Simulation summary

## near-interface V_O–H defect in the a-Al2O3/β-Ga2O3(-201) stack, distance into β-Ga2O3 from interface 1: 6.0 Å
DFT-HSE06 results
remark: one site in one model; the passivant doesn't stay bonded at the defect; its depth differs with its charge; not checked against measurements
binding energy (positive if bound) relative to interstitial H 4.3 Å into the β-Ga2O3 (Fermi level at the VBM of β-Ga2O3): -0.39 eV
binding energy (positive if bound) relative to interstitial H 4.3 Å into the β-Ga2O3 (Fermi level at mid-gap of β-Ga2O3): -0.39 eV